Simulation summary

wurtzite CoO(0001) with 5.7 bridging OH per nm² (a model of native cobalt oxide), reaction MoF6 → MoF5* + F*, A = 1.40 nm² per cell by r2SCAN+rVV10 (remark: other bonds change too; the saddle may be that of another motion) -> d_TS(Mo–O) of the bond formed in the reaction 1.75 Å, d_TS(F–Co) of the bond formed in the reaction 1.87 Å, d_TS(Mo–F) of the bond cleaved in the reaction 3.28 Å, lower bound on the imaginary frequency of the transition state 31 cm-1, zero-point energy difference between the transition state and the separated reactants 0.03 eV